Q: What does r2SCAN give for an O atom (bonded to 3 In at 2.03 to 2.13 Å) in low-density a-InGaZnO4 model with ρ = 4.75 g·cm⁻³ (defect-free, quenched sample 2) (remark: such values missed their lab check; a learned potential made the glass)?
A: The NQCC C_Q for ¹⁷O is 5.89 MHz and the quadrupole asymmetry parameter η is 0.22.